Simulation summary

## tetragonal Ti<sub>4</sub>C [I4<sub>1</sub>/amd], at the lattice parameters of V<sub>4</sub>C
LDA results
DOS within ~0.2 eV of E<sub>F</sub>: 0.981 states/eV per atom

## InAlN2 [Pmn21], +0.8% uniaxial strain along [010]
r2SCAN results
strain energy: 0.608 meV/atom
axial stress under uniaxial loading (tensile positive): 2.023 GPa